Simulation summary

rock-salt MgS [Fm-3m] / r²SCAN / hole Fröhlich polaron binding energy: 121 meV / large-polaron binding energy for electrons: 67 meV
CdZn4Se4S [Imm2] / r²SCAN / hole Fröhlich polaron binding energy: 29 meV / large-polaron binding energy for electrons: 13 meV
Ga4Sb3As [I-42m] / r²SCAN / hole Fröhlich polaron binding energy: 2 meV / large-polaron binding energy for electrons: 1 meV
RhPSe [P2_13] / r²SCAN / hole Fröhlich polaron binding energy: 4 meV / large-polaron binding energy for electrons: 5 meV
AgZn2AlTe4 [I-42m] / r²SCAN / hole Fröhlich polaron binding energy: 12 meV / large-polaron binding energy for electrons: 6 meV
1T-hafnium(IV) sulfide [P-3m1] / r²SCAN / hole Fröhlich polaron binding energy: 67 meV / large-polaron binding energy for electrons: 54 meV
Sr2Hf3O8 [C2/m] / r²SCAN / hole Fröhlich polaron binding energy: 368 meV / large-polaron binding energy for electrons: 240 meV
hexagonal InGaO3 / r²SCAN / hole Fröhlich polaron binding energy: 238 meV / large-polaron binding energy for electrons: 73 meV